DFT results

| compound | symmetry | functional | mean Y Bader volume [Å3] | mean Ti Bader volume [Å3] | mean Fe Bader volume [Å3] |
|---|---|---|---|---|---|
| Y2Ti2Fe15 | R-3m, #166 | DFT (r2SCAN) | 14.9 | 11.0 | 14.5 |